DFT results

## Si0.5Ge0.5(100)-(2×1) with its dimer atoms each bearing one F, etch step (*Si)SiF3 + *Ge-F → *Si + *Ge + SiF4(g) (SiF4 leaving, with a neighbour's F; once the site has reacted with 2 F2), initial bond lengths of one Si at the site: Si–F 1.56, 1.59 and 1.60 Å, Si–Si 2.34 Å, 1.22 nm² surface cell
rev-vdW-DF2//r²SCAN+rVV10 results
remark: r2SCAN+rVV10 missed its lab check on barriers; one random arrangement of the alloy
activation energy E_a: 0.65 eV
reverse reaction barrier with an intermediate as the initial state: 1.24 eV

## bare α-quartz SiO2(0001), closed by siloxane bridges, etch step (*O)4Si + HF(g) + NH3(g) → (*O)3SiF + *OH + NH3(g) (HF breaking the Si-O back bond, with NH3 as the proton's relay), periodic slab with a lateral area of 1.44 nm²
HSE06-D3(BJ)//r²SCAN+rVV10 with a CCSD(T) cluster correction results
remark: r2SCAN+rVV10 missed its lab check on barriers; the products lie above the transition state; the saddle covers only part of the step
activation barrier relative to the adsorbed reactants: 0.27 eV
E_TS (relative to separated reactants): -0.56 eV